Simulation summary

H/Si(110) at 1 ML coverage (one H atop each surface Si), those unreacted Si-H bonds that were held in place (9 per cell) around the step Si-H* + SiMe3(NMe2) → Si-SiMe3* + HNMe2, 1.3 nm² cell
functional: finite-field PBEsol
remark: not checked against measurements; each bond is taken as a local mode
pre-reaction IR intensity summed over their stretching modes, with the field perpendicular to the surface: 70 km/mol

Ru [P63/mmc], Si-C pair (Si on Ru's site and interstitial C), 96-site supercell
functional: r²SCAN
d(Si–C) in the lowest-energy structure found: 4.50 Å

non-crystalline In-Zn oxide of metal composition In:Zn = 2:1, O atom (bonded to 4 In at 2.11 to 2.30 Å), defect-free, quenched sample 4
functional: HSE06 on r2SCAN geometries
remark: such values missed their lab check; a learned potential made the glass
nuclear quadrupole coupling constant C_Q of ¹⁷O: 4.67 MHz

ZrN [Fm3̄m], under a constant hydrostatic tension of 2 GPa, in tension along [111], other stresses relaxed, stress and strain counted from the hydrostatic state
functional: r²SCAN
volume change at 15% tensile strain: 7.9 %
volume change at 17.5% tensile strain: 9.7 %